Simulation summary

IrF6 adsorbed on Ir(211) precovered with 7.3 O per nm², 1.09 nm² cell
functional: r2SCAN+rVV10//rev-vdW-DF2
remark: the same calculation in rev-vdW-DF2 missed its lab check on clean surfaces; the layer rearranges into a higher form than its reference, and a lower one may exist; an adsorbed state may be short-lived; it binds differently on the clean surface
adsorption energy penalty vs. the clean surface (positive = weaker binding): 1.14 eV

the reaction CH3CH2OH* → CH3CHOH* + H* on Ru(0001) precovered with 11.8 F per nm², 1.02 nm² cell
functional: r2SCAN+rVV10//rev-vdW-DF2
remark: the same calculation in rev-vdW-DF2 missed its lab check on clean surfaces' barriers; includes a transfer of charge that depends on the cell, and is probably overstated
E_a,rev (from separately adsorbed products): 1.00 eV

Al-site Zn near the a-Al2O3/a-InGaZn4O7 interface, 5.1 Å into the amorphous Al2O3 from interface 2, at a site bonded to 5 O
functional: TASK
remark: one site in one model; a metastable level in HSE06; the same calculation in HSE06 missed its lab check
0/-1 CTL referenced to the VBM of amorphous InGaZn4O7: 0.08 eV

V_O in amorphous In-Mg-O (In:Mg = 5:1 at. ratio), mean over sites
functional: HSE06
remark: a learned potential made the glass; not checked against measurements; the RPA puts such levels lower in energy; leaves out sites that trap nothing, so probably too deep for the whole film; some of its traps are shallow in r2SCAN, and may ionise in a larger cell
(0/2+) CTL below the CBM: -0.57 eV
depth of the ε(+2/0) transition level below the CBM, after any downhill hop at each charge: -0.75 eV
+2/0 transition level below the conduction band, with both charges kept at one site: -0.30 eV

reaction Hf(MeCp)2(NH2)* → Hf(MeCp)2* + NH2* on Hf/N-terminated HfN(100)
functional: rev-vdW-DF2
remark: this method missed its lab check
E_TS − E_IS, with the adsorbed reactant as initial state: 1.02 eV

amorphous Si2N2O with 1.7 NH2, 3.4 OH and 3.4 NH per nm², etch step (*NH)2(*O)Si(OH) + H2O(g) → (*NH)(*O)Si(OH)2 + *NH2 (H2O breaking the Si-N back bond, with a neighbouring group of the surface as the proton's relay), at the Si that starts bonded to O at 1.62, O at 1.66, N at 1.70 and N at 1.73 Å, whose 1.73 Å bond breaks, 1.18 nm² cell
functional: r2SCAN+rVV10
remark: one patch of a glass that a learned potential made; one site of one small amorphous model; the surface is metastable, as it has a lower form
energy of the highest occupied state of the initial slab, referenced to vacuum: -5.58 eV
lowest unoccupied level of the slab relative to the vacuum level before reaction: -1.14 eV

SiO2 (amorphous, surface OH: 4.1 nm⁻²), band of the wag of CH2 bonded to two C (mixed with the wag of CH2 bonded to C and N; 2 modes per cell) at the reacting site after the step O-H* + SiMe3(NC4H8) → O-SiMe2(NC4H8)* + CH4, 1.5 nm² cell
functional: rev-vdW-DF2
remark: not checked against measurements; one small patch, and a learned potential made the glass; the product may have lower forms
IR intensity per cell with the field normal to the surface: 1.3 km/mol

Al(N(CH3)2)Cl2 adsorbed on Al/Ru-terminated RuAl(110)
functional: r2SCAN+rVV10//rev-vdW-DF2
remark: the same calculation in rev-vdW-DF2 missed its lab check on binding energies; the slab's lower magnetic state isn't used
Gibbs free energy change on adsorption (harmonic) at 200 °C and 10 Pa: -1.65 eV
Gibbs free energy change on adsorption (harmonic) at 300 °C and 10 Pa: -1.36 eV
Gibbs free energy change on adsorption (harmonic) at 400 °C and 10 Pa: -1.07 eV

reaction TaCp2* → Ta(Cp)* + (Cp)* on N-terminated ε-TaN(10-11)
functional: RPBE//rev-vdW-DF2
remark: this method puts whole depositions too far uphill
energy change of the surface reaction, each species adsorbed on its own: -0.25 eV

near-interfacial V_O defect with one N atom added, a-Al2O3 on a-InGa3Zn2O8, 0.7 Å into the amorphous Al2O3 from interface 1
functional: HISS
remark: one site in one model; a metastable level in HSE06; includes a wider rearrangement of the stack; an unsure charge correction; its depth differs with its charge; the same calculation in HSE06 missed its lab check
+4/+3 CTL referenced to the VBM of amorphous InGa3Zn2O8: 3.16 eV

a shorted capacitor of polar (Pca21) Hf0.5Zr0.5O2 (001) on Ti-ended TiN(111) and under Pd(111), 8 cation planes thick, ordered alloy, rock-salt TiN and fcc Pd strained to fit the film, abrupt single-domain model, polarization counted from cubic fluorite, polarized toward the top interface, planes counted from the interface that the polarization points away from
functional: r2SCAN+rVV10
remark: not checked against measurements; the top electrode is strained by up to 5.4%
mean Bader charge per cation in cation plane 1: 2.28 e
mean Bader charge per cation in cation plane 2: 2.66 e
mean Bader charge per cation in cation plane 3: 2.66 e
mean Bader charge per cation in cation plane 4: 2.66 e
mean Bader charge per cation in cation plane 5: 2.67 e
mean Bader charge per cation in cation plane 6: 2.67 e

gas-phase dissociative ionization e⁻ + PhNMe2 → Ph + NMe2⁺ (rearranged) + 2 e⁻, parent molecule: N,N-dimethylaniline
functional: r2SCAN-D4//ωB97X-D3(BJ)
minimum energy thermochemically required for the reaction at 0 K: 9.64 eV

gaseous MoO2H2, name: dihydridodioxomolybdenum
functional: binary-encounter-Bethe (BEB) theory on G0W0 levels//ωB97X-D3(BJ)
remark: not checked against measurements
Maxwellian-averaged ionization rate coefficient at an electron temperature of 2 eV: 9.1e-17 m³/s
Maxwellian-averaged ionization rate coefficient at an electron temperature of 3 eV: 1e-15 m³/s
Maxwellian-averaged ionization rate coefficient at an electron temperature of 5 eV: 8.4e-15 m³/s
Maxwellian-averaged ionization rate coefficient at an electron temperature of 10 eV: 5e-14 m³/s

monoclinic HfO2 (P21/c), Ti on Hf's site next to Y on Hf's site, charge -1, atom: O with 1 Ti at 1.82 Å, 1 Hf at 2.15 Å and 1 Y at 2.24 Å, 1.8 Å from the defect
functional: r2SCAN ΔSCF
remark: such values missed their lab check
O 1s BE shift referenced to the same crystallographic site in the pristine host: -0.20 eV
O 1s core-level shift with respect to the site-averaged pristine bulk value: -0.44 eV
initial-state contribution to the O 1s core-level shift relative to the same site in the perfect crystal: 0.10 eV
final-state term of the O 1s CLS (referenced to the equivalent site in the defect-free bulk): -0.30 eV

*HCOOH + *Cl → *HCOO + *HCl on Rh(100)
functional: harmonic transition-state theory on optB88-vdW//rev-vdW-DF2
remark: the same calculation in rev-vdW-DF2 missed its lab check on barriers; freeing the products takes more than this barrier; probably too high; no saddle, and the path may rise further; a reactant or product has no intact minimum
log10 k_fwd (s⁻¹ per site, unit coverages) at 200 °C: 4.5
log10 k_fwd (s⁻¹ per site, unit coverages) at 300 °C: 6.1
log10 k_fwd (s⁻¹ per site, unit coverages) at 400 °C: 7.3

Al3As4In (No. 215), substitutional tantalum impurity at the aluminum site, an ordered alloy
functional: HSE06
minimum Ta–As interatomic distance in charge state +2: 2.47 angstrom
off-center displacement of Ta (charge state +2): 0.02 angstrom
minimum Ta–As interatomic distance in charge state +1: 2.51 angstrom
off-center displacement of Ta (charge state +1): 0.01 angstrom
minimum Ta–As interatomic distance in charge state 0: 2.54 angstrom
off-center displacement of Ta (charge state 0): 0.01 angstrom

amorphous 3:2:1 indium-gallium-zinc oxide, H atom (of a hydroxyl; nearest O at 0.993 and 1.73 Å; its O has Zn at 2.04 Å (which has 5 O), Zn at 2.15 Å (3 O), In at 2.51 Å (6 O)) at interstitial H (charge -1; as a hydroxyl; nearest metals Zn at 2.2 Å, Zn at 2.4 Å, Zn at 2.5 Å, In at 3.0 Å and In at 3.1 Å)
functional: r2SCAN
remark: such values missed their lab check, which had only other elements; a learned potential made the glass; the structure isn't a minimum in HSE06; it may ionize in a larger cell; metals trap two of the electrons, and in HSE06 such forms are almost never as stable as charge +1
²H quadrupolar coupling constant (C_Q): 0.216 MHz
EFG asymmetry parameter η: 0.08

amorphous 3:1:2 indium-gallium-zinc oxide, In atom (bonded to 6 O; 3.69 Å from the defect) at an O vacancy holding one H (charge -1; as H on metal; the missing O was bonded to 1 In and 2 Zn; nearest metals Zn at 1.8 Å, In at 1.9 Å, Zn at 1.9 Å, In at 3.1 Å and Ga at 3.5 Å)
functional: HSE06 on r2SCAN geometries
remark: such values missed their lab check, which had only other elements; a learned potential made the glass; it may ionize in a larger cell; metals trap two of the electrons, and in HSE06 such forms are almost never as stable as charge +1
¹¹⁵In nuclear quadrupole coupling constant (C_Q): -268 MHz

2H-AlN, oxygen at an interstitial site, net spin 1 μB at charge +1 and 0 μB at charge 0
functional: r2SCAN
remark: the same atoms are lower as another defect; from an extrapolated curve; such barriers missed their lab check, and real ones can be far lower
Marcus barrier for hole capture in charge state 0: 0.09 eV

single-electron reduction of the [WOF3(OH)(H2O)]⁻ anion to the [WF3(OH)3]²⁻ dianion in aqueous solution
functional: ωB97M-V/SMD//B3LYP-D4 with no outer waters and a literature proton hydration energy
remark: this method missed its lab check; the method's mean absolute error on like measurements is 0.49 V
E° vs SHE: -1.40 V

cleavage of the Si–O bond by aqueous F⁻ in the SiF3-OSiH3 cluster model of SiO2, 6 further explicit waters, etchant at 1 mol/L, associative path
functional: ωB97M-V/SMD//B3LYP-D4
remark: this method missed its lab check; in ωB97M-V/SMD it lies below a neighboring minimum, so is no barrier from that side
ΔG(TS3, H transfer) vs. separated reactants at 25 °C: -23.6 kJ mol⁻¹
Gibbs free energy of the fourth transition state (H transfer) relative to the separated reactants at 25 °C: -21.8 kJ mol⁻¹

excess P atom in non-crystalline Ti47N33O20, relaxed from the largest voids, mean over sites
functional: r2SCAN
remark: this method missed its lab check; a learned potential made the glass; the glass settled further at some sites; some hops don't start from their lowest state; single hops understate the barrier to diffusion
min E_m (single hop): 1.73 eV
saddle-point energy of the lowest-barrier hop relative to bulk P: 1.48 eV

zinc and tungsten co-doped ZrO2, monoclinic P21/c polymorph, 6.25% and 6.25% of cation sites respectively, stress-free, one quasi-random Zr28Zn2W2O64 cell
functional: r2SCAN+rVV10
CN_eff(O): 3.3
average bond length l_av of O: 2.118 angstrom

amorphous 2:1:3 indium-gallium-zinc oxide, Zn atom (bonded to 5 O; to 4 O without the defect; 3.81 Å from the defect) at an O vacancy holding one H (charge +1; as H on metal; the missing O was bonded to 1 In and 2 Zn; nearest metals Zn at 1.8 Å, In at 2.0 Å, Zn at 2.6 Å, Zn at 3.4 Å and Zn at 3.4 Å)
functional: LAK on r2SCAN geometries
remark: such values missed their lab check; a learned potential made the glass
QCC C_Q for Zn-67: 21.8 MHz